Calculated properties

| crystal | symmetry | case | theory | remark | result |
|---|---|---|---|---|---|
| otherwise H-terminated Ge(001)-(2×1) | - | reaction SiCl3* + H* → SiCl2* + HCl(g) (elimination from an adsorbed fragment; the group's Cl leaves with the other site's H, and its Si atom bonds to that site) at the two atoms of one dimer (Ge-SiCl3 and Ge-H), periodic surface cell, 2.56 nm² | r²SCAN+rVV10 | not checked against measurements | forward activation energy 2.80 eV; Ea,rev (from adsorbed products) 0.94 eV |
| gaseous Sn(OMe)3 | - | name: trimethoxotin | binary-encounter-Bethe (BEB) theory on G0W0 levels//ωB97X-D3(BJ) | not checked against measurements | position of the maximum in the electron ionisation cross-section 78 eV |
| the reaction H2* → 2 H* on Ir(211) precovered with 2.2 (Cp) per nm² | - | 1.82 nm² cell | rev-vdW-DF2 | this method missed its lab check on clean surfaces' barriers; the saddle is mainly another motion than the bond's breaking; the clean surface's value is doubtful; the clean surface's cell may differ in width | change in transition-state energy from the clean surface, with both energies relative to the gas -0.06 eV |
| an adlayer of CH3O on Al-terminated Ni2Al3(10-11) | - | 1.21 nm² cell | rev-vdW-DF2 | not checked against measurements; the surface itself rearranges | mean formation energy per adsorbate at 8.3 per nm², referenced to CH4(g), H2O(g) and H2(g) -0.41 eV; mean formation energy per adsorbate at 9.1 per nm², referenced to CH4(g), H2O(g) and H2(g) -0.34 eV; mean formation energy per adsorbate at 10.8 per nm², referenced to CH4(g), H2O(g) and H2(g) -0.15 eV |
| the second transition state in the aqueous cleavage of the Si-N bond of Si(CH3)2(NH2)-NHSiH3 (a cluster model of SiCN) by HF2⁻ with NH4⁺ | - | 3 further explicit waters, etchant at 1 mol/L, its parts already together, associative path; at this point: H transfer | B3LYP-D4/C-PCM | - | distance between the central Si and the leaving N 1.825 Å; modulus of the imaginary frequency ωi 1026 cm^-1 |
| molybdenum monophosphide | P-6m2 | free-standing (0001) slab, 3.02 nm thick,, 19 atomic layers thick, Mo-terminated top and bottom, top side covered with 5.5 ordered O adatoms per nm² | r²SCAN | - | Fermi-level DOS normalized per conductor atom 0.456 states/(eV atom) |
| Ta(NMe2)5 adsorbed on hydroxylated β-Ga2O3(010), with 5.8 terminal OH and 5.8 bridging OH per nm² | - | coverage 0.73 per nm², intact | HSE06-D3//r²SCAN+rVV10 | not checked against measurements | energy of adsorption, negative when adsorption is favorable -1.10 eV |
| a-In–Ga–Zn–O with cation ratio In:Ga:Zn = 2:1:1 | - | O atom (neighbours Zn at 2.05 Å (which has 4 O), In at 2.16 Å (5 O), In at 2.16 Å (5 O), In at 2.38 Å (6 O); 2.57 Å from the defect) at an O vacancy holding one H (charge -1; as H on metal; the missing O was bonded to 1 Ga and 2 Zn; nearest metals Zn at 1.6 Å, Ga at 1.6 Å, Zn at 2.6 Å, Zn at 2.7 Å and Zn at 3.4 Å) | r²SCAN ΔSCF | not checked against measurements; a learned potential made the glass; it may ionize in a larger cell; metals trap two of the electrons, and in HSE06 such forms are almost never as stable as charge +1; without the cell's charged background, about 0.2 eV higher per unit of positive charge | O 1s chemical shift in binding energy, referenced to the average of all O sites in the defect-free film -0.41 eV |